Computed values

[PBE] cubic RuSi2 (Fm-3m, no. 225), at the lattice parameters of NiSi2: mean density of states in a window of roughly ±0.2 eV centred on EF = 0.645 states/eV per atom, ⟨vF⟩ = 6.164 10⁵ m/s